When ZnPtAs₂ (space group R3m, no. 160) is calculated with PW91, the cell volume per atom is 23.0 Å^3/atom.
We ran PBEsol on trigonal Rb₂GeF₆ and found that its calculated lowest direct bandgap is 5.722 eV.